Relaxed structures from a DFT study of these cases:
- a 2-atom Fe cluster on Ir(111)
- a single Fe adatom on Ir(111)
- a 3-atom Fe cluster on Ir(111)
- a 4-atom Fe cluster on Ir(111)
- a 5-atom Fe cluster on Ir(111)
- a 6-atom Fe cluster on Ir(111)

They can include metastable forms and reference structures, such as a clean host or a free molecule. Learned potentials proposed many of the starting structures, and made any amorphous part.

A slab (Fe4Ir64, net moment 12 μB), relaxed in RPBE with the first 32 atoms held:
68
Lattice="10.9924 0 0 5.4962 9.5197 0 0 0 25.4431" pbc="T T F"
Ir 1.375 0.794 2.027
Ir 4.122 0.794 2.027
Ir 6.871 0.794 2.027
Ir 9.619 0.794 2.027
Ir 2.748 3.173 2.027
Ir 5.496 3.173 2.027
Ir 8.244 3.173 2.027
Ir 10.992 3.173 2.027
Ir 4.122 5.553 2.027
Ir 6.871 5.553 2.027
Ir 9.619 5.553 2.027
Ir 12.367 5.553 2.027
Ir 5.496 7.933 2.027
Ir 8.244 7.933 2.027
Ir 10.992 7.933 2.027
Ir 13.74 7.933 2.027
Ir 2.748 1.586 4.272
Ir 5.496 1.586 4.272
Ir 8.244 1.586 4.272
Ir 10.992 1.586 4.272
Ir 4.122 3.966 4.272
Ir 6.871 3.966 4.272
Ir 9.619 3.966 4.272
Ir 12.367 3.966 4.272
Ir 5.496 6.347 4.272
Ir 8.244 6.347 4.272
Ir 10.992 6.347 4.272
Ir 13.74 6.347 4.272
Ir 6.871 8.727 4.272
Ir 9.619 8.727 4.272
Ir 12.367 8.727 4.272
Ir 15.115 8.727 4.272
Ir 2.748 0.008 6.479
Ir 5.506 0.006 6.478
Ir 8.244 0.007 6.491
Ir 10.983 0.006 6.478
Ir 4.126 2.38 6.479
Ir 6.876 2.376 6.49
Ir 9.612 2.376 6.49
Ir 12.361 2.38 6.479
Ir 8.245 4.749 6.478
Ir 2.747 4.759 6.471
Ir 5.498 4.756 6.478
Ir 10.99 4.756 6.479
Ir 6.863 7.136 6.479
Ir 9.624 7.135 6.479
Ir 12.369 7.143 6.478
Ir 15.112 7.144 6.479
Ir 1.39 0.787 8.68
Ir 4.105 0.787 8.678
Ir 6.816 0.763 8.736
Ir 9.672 0.76 8.737
Ir 2.747 3.177 8.679
Ir 5.455 3.196 8.725
Ir 8.241 3.235 8.74
Ir 11.029 3.195 8.726
Ir 4.118 5.552 8.678
Ir 6.867 5.57 8.677
Ir 9.62 5.57 8.68
Ir 12.369 5.551 8.679
Ir 5.51 7.921 8.679
Ir 8.244 7.933 8.678
Ir 10.979 7.922 8.676
Ir 13.739 7.886 8.727
Fe 8.241 0.069 10.7
Fe 6.925 2.344 10.705
Fe 9.552 2.341 10.697
Fe 8.247 1.589 12.49

A slab (Fe5Ir64, net moment 3 μB), relaxed in r2SCAN+rVV10 with the first 32 atoms held:
69
Lattice="10.8442 0 0 5.4221 9.3913 0 0 0 25.1" pbc="T T F"
Ir 1.356 0.783 2
Ir 4.067 0.783 2
Ir 6.778 0.783 2
Ir 9.489 0.783 2
Ir 2.711 3.13 2
Ir 5.422 3.13 2
Ir 8.133 3.13 2
Ir 10.844 3.13 2
Ir 4.067 5.478 2
Ir 6.778 5.478 2
Ir 9.489 5.478 2
Ir 12.2 5.478 2
Ir 5.422 7.826 2
Ir 8.133 7.826 2
Ir 10.844 7.826 2
Ir 13.555 7.826 2
Ir 2.711 1.565 4.214
Ir 5.422 1.565 4.214
Ir 8.133 1.565 4.214
Ir 10.844 1.565 4.214
Ir 4.067 3.913 4.214
Ir 6.778 3.913 4.214
Ir 9.489 3.913 4.214
Ir 12.2 3.913 4.214
Ir 5.422 6.261 4.214
Ir 8.133 6.261 4.214
Ir 10.844 6.261 4.214
Ir 13.555 6.261 4.214
Ir 6.778 8.609 4.214
Ir 9.489 8.609 4.214
Ir 12.2 8.609 4.214
Ir 14.911 8.609 4.214
Ir 1.362 2.346 6.393
Ir 6.772 2.346 6.393
Ir 9.489 2.347 6.398
Ir 4.067 2.357 6.408
Ir 5.425 4.702 6.392
Ir 8.131 4.706 6.397
Ir 10.848 4.706 6.396
Ir 13.553 4.702 6.392
Ir 4.067 7.044 6.402
Ir 6.773 7.039 6.412
Ir 9.489 7.042 6.396
Ir 12.205 7.039 6.412
Ir 5.424 9.38 6.396
Ir 8.131 9.386 6.392
Ir 10.847 9.386 6.392
Ir 13.555 9.38 6.396
Ir 1.359 0.795 8.566
Ir 4.067 0.781 8.565
Ir 6.776 0.795 8.566
Ir 9.489 0.808 8.564
Ir 2.701 3.081 8.619
Ir 5.434 3.081 8.62
Ir 8.149 3.116 8.566
Ir 10.829 3.116 8.565
Ir 6.827 5.429 8.647
Ir 12.151 5.429 8.646
Ir 4.067 5.468 8.569
Ir 9.489 5.465 8.57
Ir 8.177 7.859 8.614
Ir 10.802 7.859 8.614
Ir 5.412 7.892 8.658
Ir 13.567 7.892 8.658
Fe 6.798 7.04 10.475
Fe 12.18 7.04 10.475
Fe 2.794 4.695 10.561
Fe 5.34 4.696 10.561
Fe 4.067 6.897 10.591

A slab (Fe5Ir64, net moment 17 μB), relaxed in r2SCAN+rVV10 with the first 32 atoms held:
69
Lattice="10.8442 0 0 5.4221 9.3913 0 0 0 25.1" pbc="T T F"
Ir 1.356 0.783 2
Ir 4.067 0.783 2
Ir 6.778 0.783 2
Ir 9.489 0.783 2
Ir 2.711 3.13 2
Ir 5.422 3.13 2
Ir 8.133 3.13 2
Ir 10.844 3.13 2
Ir 4.067 5.478 2
Ir 6.778 5.478 2
Ir 9.489 5.478 2
Ir 12.2 5.478 2
Ir 5.422 7.826 2
Ir 8.133 7.826 2
Ir 10.844 7.826 2
Ir 13.555 7.826 2
Ir 2.711 1.565 4.214
Ir 5.422 1.565 4.214
Ir 8.133 1.565 4.214
Ir 10.844 1.565 4.214
Ir 4.067 3.913 4.214
Ir 6.778 3.913 4.214
Ir 9.489 3.913 4.214
Ir 12.2 3.913 4.214
Ir 5.422 6.261 4.214
Ir 8.133 6.261 4.214
Ir 10.844 6.261 4.214
Ir 13.555 6.261 4.214
Ir 6.778 8.609 4.214
Ir 9.489 8.609 4.214
Ir 12.2 8.609 4.214
Ir 14.911 8.609 4.214
Ir 2.715 0.002 6.397
Ir 5.41 0.003 6.402
Ir 8.122 0.002 6.39
Ir 10.839 0.001 6.383
Ir 1.359 2.342 6.399
Ir 4.064 2.338 6.397
Ir 6.774 2.346 6.394
Ir 9.494 2.346 6.406
Ir 5.414 4.69 6.401
Ir 8.135 4.691 6.396
Ir 10.845 4.687 6.406
Ir 13.548 4.695 6.383
Ir 4.069 7.039 6.398
Ir 6.776 7.049 6.401
Ir 9.485 7.042 6.395
Ir 12.189 7.047 6.39
Ir 1.312 0.749 8.57
Ir 6.787 0.776 8.566
Ir 9.46 0.773 8.611
Ir 5.457 3.146 8.61
Ir 8.121 3.135 8.57
Ir 2.715 3.18 8.57
Ir 4.071 5.5 8.573
Ir 6.777 5.475 8.567
Ir 9.476 5.482 8.572
Ir 12.19 5.504 8.611
Ir 5.403 7.807 8.574
Ir 8.135 7.783 8.611
Ir 10.851 7.816 8.566
Ir 13.549 7.827 8.563
Ir 4.101 0.76 8.667
Ir 10.809 3.148 8.704
Fe 2.57 0.106 10.556
Fe 11.017 1.487 10.588
Fe 3.903 2.416 10.555
Fe 12.351 3.8 10.588
Fe 2.049 1.942 12.021

A slab (Fe5Ir64, net moment 2.6 μB), relaxed in RPBE with the first 32 atoms held:
69
Lattice="10.9924 0 0 5.4962 9.5197 0 0 0 25.4431" pbc="T T F"
Ir 1.375 0.794 2.027
Ir 4.122 0.794 2.027
Ir 6.871 0.794 2.027
Ir 9.619 0.794 2.027
Ir 2.748 3.173 2.027
Ir 5.496 3.173 2.027
Ir 8.244 3.173 2.027
Ir 10.992 3.173 2.027
Ir 4.122 5.553 2.027
Ir 6.871 5.553 2.027
Ir 9.619 5.553 2.027
Ir 12.367 5.553 2.027
Ir 5.496 7.933 2.027
Ir 8.244 7.933 2.027
Ir 10.992 7.933 2.027
Ir 13.74 7.933 2.027
Ir 2.748 1.586 4.272
Ir 5.496 1.586 4.272
Ir 8.244 1.586 4.272
Ir 10.992 1.586 4.272
Ir 4.122 3.966 4.272
Ir 6.871 3.966 4.272
Ir 9.619 3.966 4.272
Ir 12.367 3.966 4.272
Ir 5.496 6.347 4.272
Ir 8.244 6.347 4.272
Ir 10.992 6.347 4.272
Ir 13.74 6.347 4.272
Ir 6.871 8.727 4.272
Ir 9.619 8.727 4.272
Ir 12.367 8.727 4.272
Ir 15.115 8.727 4.272
Ir 1.381 2.378 6.476
Ir 4.122 2.389 6.497
Ir 6.864 2.378 6.476
Ir 9.618 2.38 6.478
Ir 5.498 4.767 6.477
Ir 8.24 4.771 6.48
Ir 10.997 4.771 6.48
Ir 13.739 4.767 6.477
Ir 4.122 7.141 6.487
Ir 6.866 7.136 6.5
Ir 9.618 7.139 6.486
Ir 12.371 7.136 6.5
Ir 5.498 9.508 6.479
Ir 8.242 9.512 6.48
Ir 10.995 9.512 6.48
Ir 13.739 9.508 6.479
Ir 1.378 0.808 8.68
Ir 4.122 0.788 8.683
Ir 6.867 0.808 8.68
Ir 9.618 0.821 8.674
Ir 2.737 3.127 8.738
Ir 5.508 3.127 8.738
Ir 8.26 3.157 8.677
Ir 10.977 3.157 8.677
Ir 4.122 5.542 8.661
Ir 9.618 5.537 8.683
Ir 8.286 7.963 8.747
Ir 10.951 7.963 8.747
Ir 6.919 5.494 8.761
Ir 12.318 5.494 8.761
Ir 5.478 8.006 8.769
Ir 13.758 8.006 8.769
Fe 6.838 7.115 10.601
Fe 12.399 7.115 10.601
Fe 2.842 4.814 10.699
Fe 5.402 4.814 10.699
Fe 4.122 6.98 10.726

A slab (Fe5Ir64, net moment 16.1 μB), relaxed in RPBE with the first 32 atoms held:
69
Lattice="10.9924 0 0 5.4962 9.5197 0 0 0 25.4431" pbc="T T F"
Ir 1.375 0.794 2.027
Ir 4.122 0.794 2.027
Ir 6.871 0.794 2.027
Ir 9.619 0.794 2.027
Ir 2.748 3.173 2.027
Ir 5.496 3.173 2.027
Ir 8.244 3.173 2.027
Ir 10.992 3.173 2.027
Ir 4.122 5.553 2.027
Ir 6.871 5.553 2.027
Ir 9.619 5.553 2.027
Ir 12.367 5.553 2.027
Ir 5.496 7.933 2.027
Ir 8.244 7.933 2.027
Ir 10.992 7.933 2.027
Ir 13.74 7.933 2.027
Ir 2.748 1.586 4.272
Ir 5.496 1.586 4.272
Ir 8.244 1.586 4.272
Ir 10.992 1.586 4.272
Ir 4.122 3.966 4.272
Ir 6.871 3.966 4.272
Ir 9.619 3.966 4.272
Ir 12.367 3.966 4.272
Ir 5.496 6.347 4.272
Ir 8.244 6.347 4.272
Ir 10.992 6.347 4.272
Ir 13.74 6.347 4.272
Ir 6.871 8.727 4.272
Ir 9.619 8.727 4.272
Ir 12.367 8.727 4.272
Ir 15.115 8.727 4.272
Ir 2.753 0.006 6.485
Ir 5.486 0.007 6.488
Ir 8.236 0.005 6.473
Ir 10.991 0.005 6.47
Ir 1.382 2.376 6.485
Ir 4.12 2.373 6.485
Ir 6.869 2.381 6.479
Ir 9.627 2.382 6.492
Ir 5.492 4.755 6.486
Ir 8.248 4.758 6.478
Ir 10.995 4.752 6.492
Ir 13.736 4.76 6.471
Ir 4.127 7.137 6.479
Ir 6.873 7.147 6.486
Ir 9.617 7.141 6.479
Ir 12.358 7.145 6.473
Ir 1.33 0.758 8.688
Ir 6.884 0.787 8.68
Ir 9.596 0.79 8.728
Ir 2.757 3.23 8.689
Ir 5.529 3.187 8.729
Ir 8.232 3.182 8.685
Ir 4.129 5.582 8.686
Ir 6.872 5.553 8.68
Ir 9.605 5.56 8.685
Ir 12.357 5.574 8.728
Ir 5.475 7.913 8.686
Ir 8.249 7.898 8.729
Ir 11.005 7.924 8.679
Ir 13.738 7.935 8.674
Ir 4.16 0.771 8.782
Ir 10.955 3.195 8.819
Fe 2.599 0.128 10.701
Fe 11.188 1.519 10.739
Fe 3.939 2.444 10.7
Fe 12.523 3.833 10.739
Fe 2.08 1.972 12.173

A slab (Fe6Ir64, net moment 23.6 μB), relaxed in r2SCAN+rVV10 with the first 32 atoms held:
70
Lattice="10.8442 0 0 5.4221 9.3913 0 0 0 25.1" pbc="T T F"
Ir 1.356 0.783 2
Ir 4.067 0.783 2
Ir 6.778 0.783 2
Ir 9.489 0.783 2
Ir 2.711 3.13 2
Ir 5.422 3.13 2
Ir 8.133 3.13 2
Ir 10.844 3.13 2
Ir 4.067 5.478 2
Ir 6.778 5.478 2
Ir 9.489 5.478 2
Ir 12.2 5.478 2
Ir 5.422 7.826 2
Ir 8.133 7.826 2
Ir 10.844 7.826 2
Ir 13.555 7.826 2
Ir 2.711 1.565 4.214
Ir 5.422 1.565 4.214
Ir 8.133 1.565 4.214
Ir 10.844 1.565 4.214
Ir 4.067 3.913 4.214
Ir 6.778 3.913 4.214
Ir 9.489 3.913 4.214
Ir 12.2 3.913 4.214
Ir 5.422 6.261 4.214
Ir 8.133 6.261 4.214
Ir 10.844 6.261 4.214
Ir 13.555 6.261 4.214
Ir 6.778 8.609 4.214
Ir 9.489 8.609 4.214
Ir 12.2 8.609 4.214
Ir 14.911 8.609 4.214
Ir 2.712 0.001 6.391
Ir 5.419 0.001 6.391
Ir 8.126 0.011 6.398
Ir 10.849 0.011 6.398
Ir 1.358 2.345 6.408
Ir 4.065 2.345 6.391
Ir 6.772 2.345 6.408
Ir 9.487 2.345 6.389
Ir 5.428 4.684 6.398
Ir 8.13 4.696 6.389
Ir 10.844 4.696 6.389
Ir 13.546 4.684 6.398
Ir 4.066 7.043 6.399
Ir 6.79 7.042 6.398
Ir 9.487 7.048 6.408
Ir 12.185 7.042 6.398
Ir 4.066 0.782 8.585
Ir 9.488 0.774 8.567
Ir 8.173 3.154 8.602
Ir 10.803 3.154 8.602
Ir 9.488 5.431 8.602
Ir 4.066 5.503 8.561
Ir 6.769 5.482 8.567
Ir 12.206 5.482 8.567
Ir 5.401 7.814 8.561
Ir 13.576 7.814 8.561
Ir 1.308 0.741 8.655
Ir 6.825 0.741 8.656
Ir 2.723 3.192 8.656
Ir 5.41 3.192 8.656
Ir 8.073 7.805 8.655
Ir 10.904 7.806 8.656
Fe 6.801 2.362 10.493
Fe 12.177 2.359 10.491
Fe 9.488 7.018 10.491
Fe 2.8 0.05 10.619
Fe 5.329 0.055 10.62
Fe 4.068 2.24 10.62

A slab (Fe6Ir64, net moment 20.4 μB), relaxed in r2SCAN+rVV10 with the first 32 atoms held:
70
Lattice="10.8442 0 0 5.4221 9.3913 0 0 0 25.1" pbc="T T F"
Ir 1.356 0.783 2
Ir 4.067 0.783 2
Ir 6.778 0.783 2
Ir 9.489 0.783 2
Ir 2.711 3.13 2
Ir 5.422 3.13 2
Ir 8.133 3.13 2
Ir 10.844 3.13 2
Ir 4.067 5.478 2
Ir 6.778 5.478 2
Ir 9.489 5.478 2
Ir 12.2 5.478 2
Ir 5.422 7.826 2
Ir 8.133 7.826 2
Ir 10.844 7.826 2
Ir 13.555 7.826 2
Ir 2.711 1.565 4.214
Ir 5.422 1.565 4.214
Ir 8.133 1.565 4.214
Ir 10.844 1.565 4.214
Ir 4.067 3.913 4.214
Ir 6.778 3.913 4.214
Ir 9.489 3.913 4.214
Ir 12.2 3.913 4.214
Ir 5.422 6.261 4.214
Ir 8.133 6.261 4.214
Ir 10.844 6.261 4.214
Ir 13.555 6.261 4.214
Ir 6.778 8.609 4.214
Ir 9.489 8.609 4.214
Ir 12.2 8.609 4.214
Ir 14.911 8.609 4.214
Ir 5.415 -0.001 6.407
Ir 4.062 2.341 6.407
Ir 6.771 2.344 6.401
Ir 9.492 2.341 6.4
Ir 1.362 2.352 6.386
Ir 2.717 4.704 6.391
Ir 5.416 4.703 6.408
Ir 8.129 4.702 6.4
Ir 10.845 4.696 6.401
Ir 4.067 7.044 6.401
Ir 6.772 7.043 6.392
Ir 9.495 7.047 6.386
Ir 12.21 7.045 6.391
Ir 5.419 9.387 6.392
Ir 8.128 9.389 6.403
Ir 13.558 9.382 6.408
Ir 1.345 0.838 8.572
Ir 6.784 0.792 8.575
Ir 9.455 0.811 8.615
Ir 5.433 3.131 8.575
Ir 8.132 3.13 8.568
Ir 2.716 3.151 8.613
Ir 10.836 3.155 8.575
Ir 4.056 5.44 8.618
Ir 6.785 5.435 8.614
Ir 9.506 5.459 8.575
Ir 12.194 5.475 8.568
Ir 5.446 7.84 8.595
Ir 8.175 7.789 8.572
Ir 10.864 7.819 8.613
Ir 13.517 7.836 8.618
Ir 4.097 0.8 8.709
Fe 4.212 7.126 10.544
Fe 0.125 0.03 10.58
Fe 2.54 1.425 10.601
Fe 6.866 7.136 10.58
Fe 9.282 8.531 10.601
Fe 7.408 8.972 12.033

A slab (Fe6Ir64, net moment 1.7 μB), relaxed in RPBE with the first 32 atoms held:
70
Lattice="10.9924 0 0 5.4962 9.5197 0 0 0 25.4431" pbc="T T F"
Ir 1.375 0.794 2.027
Ir 4.122 0.794 2.027
Ir 6.871 0.794 2.027
Ir 9.619 0.794 2.027
Ir 2.748 3.173 2.027
Ir 5.496 3.173 2.027
Ir 8.244 3.173 2.027
Ir 10.992 3.173 2.027
Ir 4.122 5.553 2.027
Ir 6.871 5.553 2.027
Ir 9.619 5.553 2.027
Ir 12.367 5.553 2.027
Ir 5.496 7.933 2.027
Ir 8.244 7.933 2.027
Ir 10.992 7.933 2.027
Ir 13.74 7.933 2.027
Ir 2.748 1.586 4.272
Ir 5.496 1.586 4.272
Ir 8.244 1.586 4.272
Ir 10.992 1.586 4.272
Ir 4.122 3.966 4.272
Ir 6.871 3.966 4.272
Ir 9.619 3.966 4.272
Ir 12.367 3.966 4.272
Ir 5.496 6.347 4.272
Ir 8.244 6.347 4.272
Ir 10.992 6.347 4.272
Ir 13.74 6.347 4.272
Ir 6.871 8.727 4.272
Ir 9.619 8.727 4.272
Ir 12.367 8.727 4.272
Ir 15.115 8.727 4.272
Ir 2.748 0 6.48
Ir 5.496 0 6.48
Ir 8.241 0.012 6.477
Ir 10.996 0.012 6.477
Ir 1.377 2.378 6.502
Ir 4.122 2.38 6.48
Ir 6.867 2.378 6.502
Ir 9.618 2.381 6.483
Ir 5.505 4.751 6.477
Ir 8.245 4.759 6.483
Ir 10.992 4.759 6.483
Ir 13.732 4.751 6.477
Ir 4.122 7.14 6.478
Ir 6.882 7.137 6.477
Ir 9.618 7.144 6.502
Ir 12.355 7.137 6.477
Ir 4.122 0.793 8.652
Ir 9.618 0.782 8.681
Ir 8.283 3.196 8.745
Ir 10.954 3.196 8.746
Ir 9.618 5.508 8.745
Ir 4.122 5.578 8.672
Ir 6.861 5.559 8.681
Ir 12.376 5.559 8.681
Ir 5.475 7.921 8.672
Ir 13.762 7.921 8.672
Ir 1.323 0.74 8.769
Ir 6.922 0.74 8.769
Ir 2.768 3.244 8.769
Ir 5.476 3.244 8.769
Ir 8.172 7.915 8.769
Ir 11.064 7.915 8.769
Fe 1.431 2.347 10.612
Fe 6.813 2.347 10.613
Fe 9.618 7.206 10.613
Fe 2.876 0.074 10.733
Fe 5.369 0.074 10.733
Fe 4.122 2.232 10.733

A slab (Fe6Ir64, net moment 19.3 μB), relaxed in RPBE with the first 32 atoms held:
70
Lattice="10.9924 0 0 5.4962 9.5197 0 0 0 25.4431" pbc="T T F"
Ir 1.375 0.794 2.027
Ir 4.122 0.794 2.027
Ir 6.871 0.794 2.027
Ir 9.619 0.794 2.027
Ir 2.748 3.173 2.027
Ir 5.496 3.173 2.027
Ir 8.244 3.173 2.027
Ir 10.992 3.173 2.027
Ir 4.122 5.553 2.027
Ir 6.871 5.553 2.027
Ir 9.619 5.553 2.027
Ir 12.367 5.553 2.027
Ir 5.496 7.933 2.027
Ir 8.244 7.933 2.027
Ir 10.992 7.933 2.027
Ir 13.74 7.933 2.027
Ir 2.748 1.586 4.272
Ir 5.496 1.586 4.272
Ir 8.244 1.586 4.272
Ir 10.992 1.586 4.272
Ir 4.122 3.966 4.272
Ir 6.871 3.966 4.272
Ir 9.619 3.966 4.272
Ir 12.367 3.966 4.272
Ir 5.496 6.347 4.272
Ir 8.244 6.347 4.272
Ir 10.992 6.347 4.272
Ir 13.74 6.347 4.272
Ir 6.871 8.727 4.272
Ir 9.619 8.727 4.272
Ir 12.367 8.727 4.272
Ir 15.115 8.727 4.272
Ir 5.488 0.001 6.493
Ir 1.381 2.383 6.471
Ir 4.119 2.372 6.493
Ir 6.864 2.376 6.483
Ir 9.621 2.372 6.484
Ir 2.756 4.768 6.478
Ir 5.49 4.767 6.492
Ir 8.239 4.766 6.484
Ir 10.994 4.761 6.482
Ir 4.124 7.141 6.484
Ir 6.866 7.141 6.477
Ir 9.624 7.144 6.471
Ir 12.377 7.142 6.478
Ir 5.495 9.515 6.477
Ir 8.238 9.516 6.488
Ir 13.743 9.511 6.492
Ir 6.878 0.803 8.688
Ir 9.588 0.821 8.729
Ir 1.357 0.85 8.691
Ir 2.755 3.188 8.729
Ir 5.508 3.175 8.688
Ir 8.244 3.173 8.68
Ir 10.985 3.201 8.686
Ir 4.112 5.514 8.738
Ir 6.879 5.513 8.729
Ir 9.639 5.532 8.686
Ir 12.359 5.549 8.68
Ir 5.525 7.949 8.696
Ir 8.285 7.89 8.691
Ir 11.009 7.932 8.729
Ir 13.701 7.944 8.739
Ir 4.155 0.812 8.827
Fe 0.133 0.019 10.732
Fe 2.564 1.424 10.746
Fe 4.274 7.227 10.663
Fe 6.953 7.245 10.732
Fe 9.386 8.648 10.746
Fe 7.5 9.089 12.191
